First-principles data

We ran DFT (r2SCAN) on SrAg6Zn6 in #71 and found that its real part of the dielectric function at 633 nm is -19 and its imaginary part of the dielectric constant at a wavelength of 633 nm is 13. We ran DFT (r2SCAN) on Mg2Au2Bi in #127 and found that its real part of the dielectric function at 633 nm is -9.5 and its imaginary part of the dielectric constant at a wavelength of 633 nm is 31. When FeCoNiZn in #216 is calculated with DFT (r2SCAN), the real part of the dielectric function at 633 nm is 0.16 and the imaginary part of the dielectric constant at a wavelength of 633 nm is 21. We ran DFT (r2SCAN) on SrRhAg in #74 and found that its real part of the dielectric function at 633 nm is -1.0 and its imaginary part of the dielectric constant at a wavelength of 633 nm is 17. When CeYSeS in #160 is calculated with DFT (r2SCAN), the real part of the dielectric function at 633 nm is -4.3 and the imaginary part of the dielectric constant at a wavelength of 633 nm is 5.4. When YCuO3 in P63cm is calculated with DFT (r2SCAN), the real part of the dielectric function at 633 nm is 1.9 and the imaginary part of the dielectric constant at a wavelength of 633 nm is 7.8. We ran DFT (r2SCAN) on Fe5B2P in #140 and found that its real part of the dielectric function at 633 nm is -1.8 and its imaginary part of the dielectric constant at a wavelength of 633 nm is 18. We ran DFT (r2SCAN) on Sr4CaMg5 in #123 and found that its real part of the dielectric function at 633 nm is -4.8 and its imaginary part of the dielectric constant at a wavelength of 633 nm is 11. We ran DFT (r2SCAN) on Ca2MgPt2 in #15 and found that its real part of the dielectric function at 633 nm is -3.1 and its imaginary part of the dielectric constant at a wavelength of 633 nm is 15. We ran DFT (r2SCAN) on Pd4Cu5Ag in P4/mmm and found that its real part of the dielectric function at 633 nm is -9.0 and its imaginary part of the dielectric constant at a wavelength of 633 nm is 18. We ran DFT (r2SCAN) on Y3Pd7Ge2 in #139 and found that its real part of the dielectric function at 633 nm is 3.7 and its imaginary part of the dielectric constant at a wavelength of 633 nm is 22. We ran DFT (r2SCAN) on Ru3RhAl4 in #123 and found that its real part of the dielectric function at 633 nm is -2.2 and its imaginary part of the dielectric constant at a wavelength of 633 nm is 6.4. We ran DFT (r2SCAN) on ScPt4Zn3 in #139 and found that its real part of the dielectric function at 633 nm is -1.2 and its imaginary part of the dielectric constant at a wavelength of 633 nm is 23. When Y2RhPdGa4 in #38 is calculated with DFT (r2SCAN), the real part of the dielectric function at 633 nm is -2.5 and the imaginary part of the dielectric constant at a wavelength of 633 nm is 17. We ran DFT (r2SCAN) on Pr3Ni6Si2 in #229 and found that its real part of the dielectric function at 633 nm is -14 and its imaginary part of the dielectric constant at a wavelength of 633 nm is 25. We ran DFT (r2SCAN) on Sr3CaMg3 in #65 and found that its real part of the dielectric function at 633 nm is -6.6 and its imaginary part of the dielectric constant at a wavelength of 633 nm is 6.2. When NiPt2Sn4 in C2/m is calculated with DFT (r2SCAN), the real part of the dielectric function at 633 nm is -6.2 and the imaginary part of the dielectric constant at a wavelength of 633 nm is 21. We ran DFT (r2SCAN) on Ca2HfTaAs4 in #10 and found that its real part of the dielectric function at 633 nm is 3.9 and its imaginary part of the dielectric constant at a wavelength of 633 nm is 9.2. When Ba2Zn3In4Ge in #115 is calculated with DFT (r2SCAN), the real part of the dielectric function at 633 nm is -4.1 and the imaginary part of the dielectric constant at a wavelength of 633 nm is 19. When BaSnSe2F in #129 is calculated with r2SCAN+rVV10, the real part of the dielectric function at 633 nm is 7.9 and the imaginary part of the dielectric constant at a wavelength of 633 nm is 5.9. We ran DFT (r2SCAN) on Ca4AgZn3 in Pmm2 and found that its real part of the dielectric function at 633 nm is -11 and its imaginary part of the dielectric constant at a wavelength of 633 nm is 7.0. We ran DFT (r2SCAN) on Pd15AuSn4 in #123 and found that its real part of the dielectric function at 633 nm is -7.3 and its imaginary part of the dielectric constant at a wavelength of 633 nm is 28. We ran DFT (r2SCAN) on VMoFe2 in #123 and found that its real part of the dielectric function at 633 nm is -2.9 and its imaginary part of the dielectric constant at a wavelength of 633 nm is 22. We ran DFT (r2SCAN) on Sr2Pd15Au2 in R-3m and found that its real part of the dielectric function at 633 nm is -7.6 and its imaginary part of the dielectric constant at a wavelength of 633 nm is 16.